Simulation summary

isolated neutral K–Y atom pair, energetically lowest electronic state obtained by scalar-relativistic r2SCAN => HOMO energy at 0.25 Å -4.22 eV, HOMO energy at 0.3 Å -3.89 eV, HOMO energy at 0.35 Å -3.85 eV, HOMO energy at 0.4 Å -3.54 eV, HOMO energy at 0.45 Å -3.43 eV, HOMO energy at 0.5 Å -3.44 eV
Gd–Ce co-doped polar o-phase Hf0.5Zr0.5O2 (Pca2_1) with Gd on 12.5% and Ce on 6.25% of cation sites, compensated by vacancies on 3.12% of O sites, σ = 0, single SQS configuration, Hf13Zr13Gd4Ce2O62 by r2SCAN+rVV10 (remark: not checked against measurements; the polar phase is strongly distorted; a more distorted form of the stress-free polar phase is lower) => lattice parameter a 5.247 angstrom, cell length b 5.136 angstrom, unit-cell dimension along the c axis 5.152 angstrom